Calculated properties

1. orthorhombic Ag2GeS3 in Cmc21, element: Ag: r2SCAN, harmonic single-axis r.m.s. atomic displacement √⟨u²⟩ of Ag at T = 298 K (r2SCAN meta-GGA) 0.208 Å